First-principles data

LDA gives the tetragonal Sn2SiGe3(100) surface (space group I-4m2, no. 119) (H-passivated thin film, t = 8.4 Å) an electron affinity of 3.9 eV.
GGA-PBEsol predicts that Al on the Cd site (AlCd) in tetragonal CdMgRb2F6 (space group P4/mmm, no. 123) (sublattice concentration 1/4) has a substitution energy of -2.6 eV.